Calculated properties

When a surface Ir atom (bonded to H and 9 Ir; 0.1 Å above the adsorbate-free surface's top heavy atom) beside the adsorbed product of the step NH3 → NH2* + H* (NH3 dissociates at a bond to H) on bare Ir(111) slab (θ = 0.98 nm⁻²) is calculated with PBEsol ΔSCF on r²SCAN+rVV10 geometries (remark: the product may have lower forms), the iridium 4f7/2 electron binding energy below the Fermi level after calibration against a single experimental peak is 60.54 eV and the Ir 4f7/2 relative binding energy (substrate line set to zero) is -0.27 eV.